{"compound": "(2×2) phase of fcc-site O on Ir(111) at 1/4 ML coverage", "system": "surface Ir atom (bonded to O and 9 Ir, and to Mg of the adsorbate; 1.3 Å below the adsorbate-free surface's top heavy atom) beside intact adsorbed MgCp2, coverage = 0.98/nm2", "method": "r2SCAN+rVV10", "remark": "partly dissociated, with a bond stretched by over 18%", "bond length Ir-O [Å]": 2.14, "shortest bond length Ir-Ir [Å]": 2.63, "longest bond length Ir-Ir [Å]": 2.84, "bond length Ir-Mg (to the adsorbate) [Å]": 2.64}